Calculated properties

Q: What does DFT-r2SCAN give for CaIrZnSn [C2/m]?
A: The unscreened intraband plasma energy is 4.42 eV, the lowest unscreened intraband plasma energy over electric-field directions is 2.72 eV, the energy of the lowest plasmon mode is 13.43 eV, the negative of the ratio of the real to the imaginary part of the permittivity at 633 nm is 0.47, the fraction of incident sunlight absorbed by an opaque specimen is 42 % and the visible light transmittance of a 10 nm film is 38 %.